DFT results

Formula	Theory	Remark	Atomic adsorption energy at the ascending step edge, relative to the free atom (negative if bound) [eV]
stepped Pd(100) surface with a single Mo adatom at a close-packed step	DFT-PBEsol	the same calculation in r2SCAN+rVV10 missed its lab check on metal adatoms; the adatom is metastable, as it's lower once it enters or rearranges the surface	-6.207
lone Os adatom at a B-type step edge on the Os(0001) surface	DFT-PBEsol	the same calculation in r2SCAN+rVV10 missed its lab check on metal adatoms	-8.173
stepped Ag(100) surface with a single Al adatom at a close-packed step	RPBE	the same calculation in r2SCAN+rVV10 missed its lab check on metal adatoms	-2.852
single Al adatom at an Ag-substituted A-type step of Al(111), with every second edge atom replaced by Ag	DFT-PBEsol	the same calculation in r2SCAN+rVV10 missed its lab check on metal adatoms; the adatom is metastable, as it's lower once it enters or rearranges the surface; the added element's arrangement is assumed	-3.635
stepped Pt(100) surface with a single Ag adatom at a close-packed step	r²SCAN+rVV10	this method missed its lab check on metal adatoms; the program warned about an electronic state	-3.650
a single Pd adatom at a B step (with a triangular microfacet) of Ru(0001)	r²SCAN+rVV10	this method missed its lab check on metal adatoms; the slab's magnetism may be an artefact	-4.762
stepped Cu(100) surface with a single Fe adatom at a close-packed step	DFT-PBEsol	the same calculation in r2SCAN+rVV10 missed its lab check on metal adatoms	-4.104
isolated Fe adatom at the B-type step (triangular microfacet) on Ir(111)	DFT-PBEsol	the same calculation in r2SCAN+rVV10 missed its lab check on metal adatoms	-5.755
stepped Nb(110) surface with a single W adatom at a close-packed step	DFT-PBEsol	the same calculation in r2SCAN+rVV10 missed its lab check on metal adatoms; the adatom is metastable, as it's lower once it enters or rearranges the surface	-7.840
isolated Ir adatom at the B-type step (triangular microfacet) on Hf(0001)	DFT-PBEsol	the same calculation in r2SCAN+rVV10 missed its lab check on metal adatoms; the adatom is metastable, as it's lower once it enters or rearranges the surface	-9.854
a single Ru adatom at an A step (with a square microfacet) of Zn(0001)	DFT-PBEsol	the same calculation in r2SCAN+rVV10 missed its lab check on metal adatoms; the adatom is metastable, as it's lower once it enters or rearranges the surface; the adatom is partly embedded, or the surface buckles under it; probably depends on the cell's size	-6.029